formula & case & functional & remark & minimum adsorbate–substrate bond length d(Cl–Y) [Å] & longest Cl–Y bond length to the surface [Å] & height z (z = 0 at the top heavy atom of the adsorbate-free surface) [Å] \\
\hline
clean (111) facet of bixbyite-structured Y$_{2}$O$_{3}$ & Cl atom (bonded to 3 Y of the surface) of reacted MoO2Cl2 (split into ClMoO2 (on O and Y) and Cl (on Y)), coverage 0.52 per nm² & r²SCAN+rVV10 & other products may be lower & 2.89 & 2.92 & 0.9 \\